Computed values

PET-OMat-S (machine-learned potential) run on aluminum selenide AlSe [I4/mmm, tetragonal] finished: heat of formation = -0.54 eV per atom